DFT results

Calculations on the (100) Cu9In11Se20 surface in I-4 with DFT (r2SCAN) yield a surface energy σ of 0.5 J m-2.